{"compound": "gaseous CClBr2", "system": "name: dibromochloromethyl radical", "method": "CCSD(T)//ωB97X-D3(BJ)", "ionization energy (adiabatic) [eV]": 7.90}